Simulation summary

transition-state theory on optB88-vdW//r2SCAN+rVV10 run on amorphous Si3N4 with 4.3 NH2 and 4.3 NH per 100 Å² of surface, MoO2Cl2 adsorbed on a full inhibitor layer of CF3C2H4SH (bound by CF3C2H4SH + NH2* → C3H4SF3* + NH3; 3.4 per nm²), less one molecule per cell,, 1.16 nm² surface unit cell (remark: not checked against measurements; one patch of a glass that a learned potential made; the reference layer relaxed to a lower form; the slab has a lower form; with estimated vibrations) finished: molecular desorption activation energy from the local Arrhenius slope at 400 °C = 0.91 eV, log10 of the molecular desorption rate constant in s⁻¹ at 250 °C = 9.5, log10 of the molecular desorption rate constant in s⁻¹ at 400 °C = 11.4, log10 of the molecular desorption rate constant in s⁻¹ at 550 °C = 12.6
transition-state theory on ωB97M-V//r2SCAN+rVV10 run on a-SiO2 with a surface OH coverage of 4.1 per nm², tricarbonyl(trimethylenemethane)ruthenium adsorbed on a full inhibitor layer of 1,2,4-triazole (bound by triazole + OH* → C2H2N3* + H2O; 3.4 per nm²), less one molecule per cell,, 1.45 nm² surface unit cell (remark: not checked against measurements; one patch of a glass that a learned potential made; the slab has a lower form; with estimated vibrations) finished: molecular desorption activation energy from the local Arrhenius slope at 250 °C = 0.58 eV, log10 of the molecular desorption rate constant in s⁻¹ at 150 °C = 10.6, log10 of the molecular desorption rate constant in s⁻¹ at 250 °C = 12.0, log10 of the molecular desorption rate constant in s⁻¹ at 350 °C = 12.8
transition-state theory on HSE06-D3(BJ)//r2SCAN+rVV10 run on a-Ta2O5 with a surface OH coverage of 4.7 per nm², Mo(C6H6)2 adsorbed, 1.27 nm² surface unit cell (remark: not checked against measurements; a structure isn't fully relaxed; one patch of a glass that a learned potential made; the slab has a lower form) finished: molecular desorption activation energy from the local Arrhenius slope at 250 °C = 1.24 eV, log10 of the molecular desorption rate constant in s⁻¹ at 150 °C = 2.1, log10 of the molecular desorption rate constant in s⁻¹ at 250 °C = 4.9, log10 of the molecular desorption rate constant in s⁻¹ at 350 °C = 6.8, log10 of the molecular desorption rate constant in s⁻¹ at 450 °C = 8.2
transition-state theory on rev-vdW-DF2//r2SCAN+rVV10 run on bare TiN(100), tetrakis(dimethylamido)hafnium adsorbed on a full inhibitor layer of trimethoxy(propyl)silane (bound by Si(nPr)(OMe)3 → SiC5H13O2* + CH3O*; 1.7 per nm²), less one molecule per cell,, 1.78 nm² cell (remark: not checked against measurements; its electronic state is in doubt; with estimated vibrations) finished: molecular desorption activation energy from the local Arrhenius slope at 250 °C = 0.78 eV, log10 of the molecular desorption rate constant in s⁻¹ at 150 °C = 9.8, log10 of the molecular desorption rate constant in s⁻¹ at 250 °C = 11.6, log10 of the molecular desorption rate constant in s⁻¹ at 350 °C = 12.8
transition-state theory on r2SCAN+rVV10 run on a-HfO2 with a surface OH coverage of 6.7 per nm², tricarbonyl(trimethylenemethane)ruthenium adsorbed on a full inhibitor layer of 3-hexyne (bound by hexyne + H* → C6H11*; 2.5 per nm²), 1.19 nm² surface unit cell (remark: not checked against measurements; one patch of a glass that a learned potential made; with estimated vibrations) finished: molecular desorption activation energy from the local Arrhenius slope at 250 °C = 0.50 eV, base-10 logarithm of the Arrhenius A factor for non-dissociative desorption in s⁻¹ at 250 °C = 17.6, log10 of the molecular desorption rate constant in s⁻¹ at 150 °C = 11.5, log10 of the molecular desorption rate constant in s⁻¹ at 250 °C = 12.7
transition-state theory on optB88-vdW//r2SCAN+rVV10 run on bare W(110), (cyclopentadienyl)tris(dimethylamido)hafnium adsorbed on a full inhibitor layer of benzenethiol (bound by PhSH → C6H5* + S* + ½ H2; 2.0 per nm²), less one molecule per cell,, 1.48 nm² cell (remark: not checked against measurements; with estimated vibrations) finished: molecular desorption activation energy from the local Arrhenius slope at 250 °C = 1.44 eV, log10 of the molecular desorption rate constant in s⁻¹ at 150 °C = 6.9, log10 of the molecular desorption rate constant in s⁻¹ at 250 °C = 10.2, log10 of the molecular desorption rate constant in s⁻¹ at 350 °C = 12.4
transition-state theory on optB88-vdW//r2SCAN+rVV10 run on clean ruthenium (0001) surface, tricarbonyl(trimethylenemethane)ruthenium adsorbed on a full inhibitor layer of trichloro(propyl)silane (bound by Si(nPr)Cl3 → SiC3H7Cl* + 2 Cl*; 1.3 per nm²), less one molecule per cell,, 1.57 nm² surface unit cell (remark: not checked against measurements; with estimated vibrations) finished: molecular desorption activation energy from the local Arrhenius slope at 250 °C = 3.09 eV, log10 of the molecular desorption rate constant in s⁻¹ at 150 °C = -18.7, log10 of the molecular desorption rate constant in s⁻¹ at 250 °C = -11.6, log10 of the molecular desorption rate constant in s⁻¹ at 350 °C = -6.9
transition-state theory on optB88-vdW//r2SCAN+rVV10 run on clean molybdenum (110) surface, H2O adsorbed on a full inhibitor layer of acetic acid (bound by AcOH → C2H3O* + O* + ½ H2; 3.9 per nm²), 1.54 nm² surface unit cell (remark: r2SCAN+rVV10 missed its lab check on layers' densities and losses) finished: molecular desorption activation energy from the local Arrhenius slope at 250 °C = 0.38 eV, log10 of the molecular desorption rate constant in s⁻¹ at 150 °C = 10.5, log10 of the molecular desorption rate constant in s⁻¹ at 250 °C = 11.4, log10 of the molecular desorption rate constant in s⁻¹ at 350 °C = 11.9, log10 of the molecular desorption rate constant in s⁻¹ at 450 °C = 12.3